First-principles data

Li3Bi2ScS6 in C2/m by r2SCAN meta-GGA → size of the Sc NMR quadrupolar coupling C_Q 1.84 MHz, position of the highest-frequency peak in the scandium NQR spectrum 0.379 MHz
InZnBa2 in P4/mmm, #123 by r2SCAN meta-GGA → size of the Zn NMR quadrupolar coupling C_Q 3.49 MHz, position of the highest-frequency peak in the zinc NQR spectrum 1.05 MHz, V_zz(In) 5.01 ×10²¹ V/m², asymmetry parameter of the electric field gradient at In 0.00, size of the In NMR quadrupolar coupling C_Q 93.4 MHz, position of the highest-frequency peak in the indium NQR spectrum 15.6 MHz